GGA-PBEsol run on ordered CuIn0.5Ga0.5O2 (P2/m) finished: volume per atom = 12.2 Å³/atom
r2SCAN+SOC run on Zn2RhBa (R-3m) finished: volume per atom = 23.5 Å³/atom